With BEEF-vdW, we obtain for a Ga<sub>4</sub>Cu<sub>2</sub>NiSr(10-10) slab in R-3m, rhombohedral (5.9 Å film) a DOS within ~0.2 eV of E<sub>F</sub> of 0.413 states/eV per atom.
With DFT (r2SCAN), we obtain for a (11-20) film of SrPtAs (about 11 Å thick (on the ordered crystal's own axes), with Ca for the outermost Sr) a DOS within ~0.2 eV of E<sub>F</sub> of 0.469 states/eV per atom.
Calculations on the (001) surface of Pd6Au5Al in Immm (18.7 Å film) with hybrid DFT (HSE06) yield a DOS within ~0.2 eV of E<sub>F</sub> of 0.204 states/eV per atom.
With DFT (r2SCAN), we obtain for a La<sub>2</sub>Ca<sub>3</sub>(11-20) slab in R-3m, rhombohedral (7.5 Å film) a DOS within ~0.2 eV of E<sub>F</sub> of 1.309 states/eV per atom.
With DFT-PBEsol, we obtain for PdPt<sub>4</sub>Fe<sub>5</sub> in P4/mmm, tetragonal a DOS within ~0.2 eV of E<sub>F</sub> of 0.645 states/eV per atom, a spin polarization near the Fermi level of -38.66 %, a polycrystalline shear modulus in the Voigt-Reuss-Hill approximation of 108.2 GPa, an E<sub>Hill</sub> of 279.9 GPa, an elastic modulus C<sub>11</sub> of 420.7 GPa and an elastic modulus C<sub>12</sub> of 88.17 GPa.
Calculations on a (001) film of Y6Ru5Ag (about 7 Å thick ({110} on the underlying cubic axes), with Os for the outermost Ru) with HISS yield a DOS within ~0.2 eV of E<sub>F</sub> of 0.628 states/eV per atom.
With GAM, we obtain for a NaCl-type CeO(001) slab (12.3 Å film) a DOS within ~0.2 eV of E<sub>F</sub> of 5.020 states/eV per atom.
With DFT (r2SCAN), we obtain for a Ru<sub>2</sub>BaBP(100) slab in I4mm, tetragonal (6.0 Å film) a DOS within ~0.2 eV of E<sub>F</sub> of 0.538 states/eV per atom.